Simulation summary

Hf2Zr6Co3Au (C222) by r2SCAN => Hf 5d PDOS per atom integrated over occupied states 3.0, occupied Hf 5d band center relative to the Fermi level -1.74 eV, Zr 4d PDOS per atom integrated over occupied states 3.1, occupied Zr 4d band center relative to the Fermi level -1.58 eV, Co 3d PDOS per atom integrated over occupied states 7.9, occupied Co 3d band center relative to the Fermi level -2.01 eV
La2Cu4ZnGe3 (P-4m2, No. 115) by r2SCAN => unscreened free-carrier plasma energy ħω_p 4.47 eV, smallest eigenvalue of the unscreened plasma frequency tensor 3.75 eV, lowest-energy plasmon 14.16 eV, LSPR quality factor −ε′/ε″ (λ = 633 nm) 0.05, solar absorptance at zero transmittance 43 %, visible light transmittance of a 10 nm film 32 %
Sc2ZrCu9 (R-3m, No. 166) by r2SCAN => avg. Bader charge (Sc) 1.53 e, avg. Bader charge (Zr) 1.59 e, avg. Bader charge (Cu) -0.52 e
BaMg2Sb2 (Pnma, No. 62) by r2SCAN+rVV10 => mean Bader atomic volume of barium 30.7 Å3, mean Bader atomic volume of magnesium 7.6 Å3, mean Bader atomic volume of antimony 55.4 Å3
SrFeNpO5 (C2/c, No. 15) by r2SCAN+U => magnitude of the Fe spin magnetic moment with spin-orbit coupling 3.30 μ_B, magnitude of the Np spin magnetic moment with spin-orbit coupling 0.98 μ_B, total spin magnetization with SOC 4.94 μB per formula unit
Zr4C3P (P63/mmc, No. 194) by r2SCAN => reflection dip wavelength λ_dip 650 nm, dip reflectivity R_dip 40 %
BaLa4In5 (P4/mmm) by r2SCAN => interband part of Im ε(ω) at a photon energy of 0.5 eV 34, interband part of Im ε(ω) at a photon energy of 0.75 eV 32, interband part of Im ε(ω) at a photon energy of 1 eV 42, interband part of Im ε(ω) at a photon energy of 1.25 eV 37, interband part of Im ε(ω) at a photon energy of 1.5 eV 29, interband part of Im ε(ω) at a photon energy of 2 eV 22
C18H10CuN4O4 (P-1) by HSE06 => computed bandgap energy 3.56 eV
BaPd2BiAs (P21/m) by r2SCAN => bulk modulus K 71 GPa
TaMo3 (P21/m) by r2SCAN => nearest-neighbour spacing d(Mo–Mo) 2.71 Å, minimum tantalum–molybdenum bond distance d_min 2.75 Å
Hf2TiZn3 (P4/mmm, No. 123) by r2SCAN => ΔHf -0.23 eV per atom
Ba2Au4SnSb3 (P-4m2, No. 115) by r2SCAN+rVV10 => ε1 at 633 nm 3.3, imaginary part of the relative permittivity at 633 nm 16
sodium bifluoride (Pnnm, No. 58) by r2SCAN => G 15.2 GPa, tensile modulus 40.1 GPa, Poisson ratio 0.32, calculated density 2.37 g/cm^3, bulk modulus 36.2 GPa, Ranganathan–Ostoja-Starzewski anisotropy index 0.59 [observed: NaHF2 (R-3m): density = 2.14 g/cm³]
Tl3CoCl5 (I4/mcm, No. 140) by r2SCAN+U+rVV10 => C11 34.7 GPa, C12 14.9 GPa, C13 21.6 GPa, C33 34.9 GPa, C44 15.9 GPa, C66 10.6 GPa
Mo2Ga5 (P4/mbm, No. 127) by r2SCAN => nearest-neighbour spacing d(Ga–Ga) 2.65 Å, minimum molybdenum–gallium bond distance d_min 2.67 Å
TlHgIrCl6 (P312, No. 149) by r2SCAN+rVV10 => conduction-band effective mass parallel to the ab plane 0.82 mₑ, me* along c 0.67 mₑ